compound & space group & case & functional & remark & result & experiment \\
\hline
trigonal ordered Cd$_{0.5}$Hg$_{0.5}$Se$_{0.5}$Te$_{0.5}$ & No. 156 & (11$\bar{2}$0) surface, 4.4 Å film & LDA & - & surface energy σ 0.25 J/m² & - \\
TaVC & P3m1 & - & PW91 & doubtful: it includes the strain energy of another functional's geometry & ΔE$_f$ -0.53 eV atom⁻¹ & - \\
monoclinic CSi$_7$ & No. 8 & - & r2SCAN & - & ΔE$_f$ 0.15 eV atom⁻¹ & - \\
t-O$_2$Zr & - & (100) surface, 5.4 Å film & PBEsol & - & computed lowest direct bandgap 2.590 eV & O2Zr (tetragonal, P42/nmc): smallest direct gap 5.87 eV (film, nanostructure, 5 nm layers in Al2O3 nanolaminate, Al2O3 absorption subtracted, optical transmission and reflection) \\
AgO4I & I-42m & Se substituting for I, 1 in 4 & LDA & doubtful: it includes the strain energy of another functional's geometry & ΔE$_{sub}$ -2.14 eV & - \\
rutile CrO$_2$ & - & (100) surface, 6.6 Å film & PBEsol & - & mean nearest-neighbor separation 1.820 angstrom; film thickness t from the outermost nuclear positions 6.152 angstrom; closest atom–atom distance 1.781 angstrom & - \\
orthorhombic Fe$_3$Ni$_8$Pt & No. 47 & - & EAM (force field) & - & Voigt–Reuss–Hill shear modulus 65.44 GPa; Hill Young's modulus E$_H$ 173.9 GPa; Voigt-Reuss-Hill Poisson ratio ν$_{VRH}$ 0.329 & - \\
half-Heusler PtSbSc & - & Fe$_{Pt}$ center, 1 in 8 & r2SCAN & - & a 6.343 angstrom; average distance from the dopant site to its 8 nearest neighbors 2.707 angstrom; relative variation of the volume per atom -0.591 % & - \\
trigonal ordered Mg$_{0.5}$Zn$_{0.5}$Se & No. 156 & - & PBEsol & - & effective mass of electrons 0.13 mₑ & - \\
trigonal C$_4$NbSi$_3$ & No. 156 & neutral V$_{C}$ center (site 2 of 4), 32-atom cell & PBE & - & D(E) averaged from about 0.4 eV below to about 0.4 eV above E$_F$ 0.318 states/eV per atom & - \\
trigonal NbPtSSe$_3$ & No. 156 & - & PBE+D3(BJ) & - & D(E) averaged from about 0.4 eV below to about 0.4 eV above E$_F$ 0.420 states/eV per atom & - \\
tetragonal ordered Mg$_{0.5}$Cd$_{0.5}$Se & No. 122 & neutral Cd$_{Mg}$ center, 32-atom cell, from the pure elements & MACE-MPA-0 (machine-learned potential) & - & defect formation energy 1.27 eV & - \\